{"formula": "pristine TiN(100)", "case": "reaction [CO2]H* + RuO4 → [CO2]ORuO2(OH)* at a full inhibitor layer of HCOOH (bound by HCOOH → CHO2* + ½ H2; 5.6 per nm²), 1.78 nm² slab cell, gas phase at 10 Pa", "xc": "transition-state theory on r2SCAN+rVV10", "remark": "not checked against measurements; its electronic state is in doubt; with estimated vibrations", "log10 of the reverse rate constant in s⁻¹ (250 °C)": -5.9, "log10 of the reaction probability per collision (250 °C)": -0.2}
{"formula": "bare W(110) surface", "case": "reaction Ru(EtCp)2 → C14H17Ru* + H* (by C-H scission; Ru(EtCp)2 = bis(ethylcyclopentadienyl)ruthenium), 1.13 nm² slab cell, gas phase at 10 Pa", "xc": "transition-state theory on r2SCAN+rVV10", "remark": "this method missed its lab check on sticking probabilities; crowded by its periodic images", "log10 of the reverse rate constant in s⁻¹ (250 °C)": 3.5, "log10 of the reaction probability per collision (250 °C)": 0.0}
{"formula": "amorphous HfO2 with 6.7 OH per nm²", "case": "reaction [C2H3O2]* + HfCp2Cl2 → Cl* + [C2H3O2]Hf(C5H5)2Cl* (HfCp2Cl2 = dichlorobis(cyclopentadienyl)hafnium) at a full inhibitor layer of acetic acid (bound by AcOH + OH* → C2H3O2* + H2O; 6.7 per nm²), 1.19 nm² cell, gas at 10 Pa", "xc": "transition-state theory on optB88-vdW//r2SCAN+rVV10", "remark": "not checked against measurements; a higher saddle may lie on the way; an unconfirmed saddle; in the adsorbed product the ligand only bridges to the surface; one patch of a glass that a learned potential made; with estimated vibrations", "log10 of the reverse rate constant in s⁻¹ (250 °C)": 11.1}
{"formula": "bare Ru(0001) surface", "case": "reaction Ru(dmpd)2 → C14H21Ru* + H* (by C-H scission; Ru(dmpd)2 = bis(2,4-dimethylpentadienyl)ruthenium) at a full inhibitor layer of bis(dimethylamino)dimethylsilane (bound by SiMe2(NMe2)2 → SiC6H17N2* + ½ H2; 1.9 per nm²), 1.57 nm² slab cell, gas phase at 10 Pa", "xc": "transition-state theory on optB88-vdW//r2SCAN+rVV10", "remark": "not checked against measurements; a product has no bond to the surface, and might desorb; the inhibitors move aside, over an unknown barrier; with estimated vibrations", "log10 of the reverse rate constant in s⁻¹ (250 °C)": 6.9}
{"formula": "a-SiO₂ with a surface OH coverage of 4.1 per nm²", "case": "reaction O-H* + Hf(OtBu)4 → O-Hf(OtBu)3* + tBuOH (Hf(OtBu)4 = tetrakis(tert-butoxo)hafnium) at a full inhibitor layer of bis(dimethylamino)dimethylsilane (bound by SiMe2(NMe2)2 + H* → SiC4H12N* + C2H7N; 2.1 per nm²), 1.45 nm² slab cell, gas phase at 10 Pa", "xc": "transition-state theory on ωB97M-V//r2SCAN+rVV10", "remark": "not checked against measurements; one patch of a glass that a learned potential made; the slab has a lower form; with estimated vibrations", "log10 of the reverse rate constant in s⁻¹ (250 °C)": 4.9, "log10 of the rate constant of desorption of the gaseous product in s⁻¹ (250 °C)": 11.7, "log10 of the reaction probability per collision (250 °C)": -13.0}
{"formula": "bare WC(0001), ending in W", "case": "reaction Ru(EtCp)2 → C14H17Ru* + H* (by C-H scission; Ru(EtCp)2 = bis(ethylcyclopentadienyl)ruthenium), 0.88 nm² cell, gas at 10 Pa", "xc": "transition-state theory on optB88-vdW//r2SCAN+rVV10", "remark": "r2SCAN+rVV10 missed its lab check on sticking probabilities; crowded by its periodic images", "log10 of the reverse rate constant in s⁻¹ (250 °C)": 3.9, "log10 of the reaction probability per collision (250 °C)": 0.0}
{"formula": "bare Mo(110) surface", "case": "reaction HfCpCl3 → C5H4Cl3Hf* + H* (by C-H scission; HfCpCl3 = trichloro(cyclopentadienyl)hafnium), 1.12 nm² slab cell, gas phase at 10 Pa", "xc": "transition-state theory on optB88-vdW//r2SCAN+rVV10", "remark": "r2SCAN+rVV10 missed its lab check on sticking probabilities; a lower path may exist; other bonds change too; with estimated vibrations", "log10 of the reverse rate constant in s⁻¹ (250 °C)": 5.8, "log10 of the reaction probability per collision (250 °C)": 0.0}
{"formula": "amorphous Si₃N₄, surface groups: 4.3 NH₂/nm² + 4.3 NH/nm²", "case": "reaction N-H* + MoCl5 → N-MoCl4* + HCl at a full inhibitor layer of pinacolborane (bound by HBpin + H* → BC6H12O2* + H2; 1.7 per nm²), 1.16 nm² slab cell, gas phase at 10 Pa", "xc": "transition-state theory on r2SCAN+rVV10", "remark": "not checked against measurements; its edge-sharing tetrahedra may be unusually reactive; one patch of a glass that a learned potential made; other bonds change too; the slab has a lower form; with estimated vibrations", "log10 of the reverse rate constant in s⁻¹ (400 °C)": 5.4, "Arrhenius activation energy of desorption of the gaseous product (400 °C) [eV]": 0.51, "log10 of the prefactor of desorption of the gaseous product in s⁻¹ (400 °C)": 16.0, "log10 of the rate constant of desorption of the gaseous product in s⁻¹ (400 °C)": 12.2}
{"formula": "a-Al₂O₃ with a surface OH coverage of 7.2 per nm²", "case": "reaction O-H* + Hf(OtBu)4 → O-Hf(OtBu)3* + tBuOH (Hf(OtBu)4 = tetrakis(tert-butoxo)hafnium), 2.22 nm² slab cell, gas phase at 10 Pa", "xc": "transition-state theory on r2SCAN+rVV10", "remark": "this method missed its lab check on sticking probabilities; an approximate top, which may be no true saddle; one patch of a glass that a learned potential made; other bonds change too; the slab has a lower form", "log10 of the reverse rate constant in s⁻¹ (250 °C)": 10.3, "log10 of the reaction probability per collision (250 °C)": 0.0}
{"formula": "bare Cu(111) surface", "case": "reaction HfI4 → HfI3* + I* at a full inhibitor layer of butanethiol (bound by BuSH → C4H9S* + ½ H2; 6.1 per nm²), 1.48 nm² slab cell, gas phase at 10 Pa", "xc": "transition-state theory on r2SCAN+rVV10", "remark": "not checked against measurements; a higher saddle may lie on the way; a product has no bond to the surface, and might desorb; an inhibitor lifts off the surface, over an unknown barrier; an unconfirmed saddle; includes a rearrangement of the surface; the inhibitors move aside, over an unknown barrier; with estimated vibrations", "log10 of the reverse rate constant in s⁻¹ (250 °C)": -4.6}